Simulation summary

orthorhombic CaAuIn4 [Cmcm]
functional: r2SCAN
Ca 3d partial density of states at the Fermi level per eV per Ca atom: 0.23
Au 5d partial density of states at the Fermi level per eV per Au atom: 0.050
In 5s partial density of states at the Fermi level per eV per In atom: 0.072
In 5p partial density of states at the Fermi level per eV per In atom: 0.21

tetragonal MoCrB2 [I-4m2]
functional: r2SCAN
Mo 4d partial density of states at the Fermi level per eV per Mo atom: 0.36
Cr 3d partial density of states at the Fermi level per eV per Cr atom: 0.70
B 2p partial density of states at the Fermi level per eV per B atom: 0.058

tetragonal Ta5W4Rh [P4/mmm]
functional: r2SCAN
Ta 5d partial density of states at the Fermi level per eV per Ta atom: 0.36
W 5d partial density of states at the Fermi level per eV per W atom: 0.50
Rh 4d partial density of states at the Fermi level per eV per Rh atom: 0.46

hexagonal BaMg3Ag2 [P6/mmm]
functional: r2SCAN
Ba 5d partial density of states at the Fermi level per eV per Ba atom: 1.03
Ag 4d partial density of states at the Fermi level per eV per Ag atom: 0.027

rhombohedral Ba2PtZn6Al [R-3m]
functional: r2SCAN
Ba 5d partial density of states at the Fermi level per eV per Ba atom: 0.79
Pt 5d partial density of states at the Fermi level per eV per Pt atom: 0.21
Zn 3d partial density of states at the Fermi level per eV per Zn atom: 0.008
Al 3p partial density of states at the Fermi level per eV per Al atom: 0.41

orthorhombic MnCu3Au2 [Fddd]
functional: r2SCAN
Mn 3d partial density of states at the Fermi level per eV per Mn atom: 0.37
Cu 3d partial density of states at the Fermi level per eV per Cu atom: 0.092
Au 5d partial density of states at the Fermi level per eV per Au atom: 0.061

tetragonal VMnIr6 [P4/mmm]
functional: r2SCAN
V 3d partial density of states at the Fermi level per eV per V atom: 0.56
Mn 3d partial density of states at the Fermi level per eV per Mn atom: 0.60
Ir 5d partial density of states at the Fermi level per eV per Ir atom: 0.71

monoclinic Ac3OsBr3 [P21/m]
functional: r2SCAN+rVV10
Ac 6d partial density of states at the Fermi level per eV per Ac atom: 0.084
Ac 5f partial density of states at the Fermi level per eV per Ac atom: 0.009
Os 5d partial density of states at the Fermi level per eV per Os atom: 0.016
Br 4p partial density of states at the Fermi level per eV per Br atom: 0.005

tetragonal Ca5Cu3 [P4/mmm]
functional: r2SCAN
Ca 3d partial density of states at the Fermi level per eV per Ca atom: 0.76
Cu 3d partial density of states at the Fermi level per eV per Cu atom: 0.055

Ag5Au6Sn [Immm]
functional: r2SCAN
Ag 4d partial density of states at the Fermi level per eV per Ag atom: 0.047
Au 5d partial density of states at the Fermi level per eV per Au atom: 0.086
Sn 5s partial density of states at the Fermi level per eV per Sn atom: 0.10
Sn 5p partial density of states at the Fermi level per eV per Sn atom: 0.60

hexagonal La3Ni2Pt13 [P6/mmm]
functional: r2SCAN
La 5d partial density of states at the Fermi level per eV per La atom: 0.22
La 4f partial density of states at the Fermi level per eV per La atom: 0.056
Ni 3d partial density of states at the Fermi level per eV per Ni atom: 0.85
Pt 5d partial density of states at the Fermi level per eV per Pt atom: 0.61

tetragonal YZn8 [I4/mmm]
functional: r2SCAN
Y 4d partial density of states at the Fermi level per eV per Y atom: 0.78
Zn 3d partial density of states at the Fermi level per eV per Zn atom: 0.007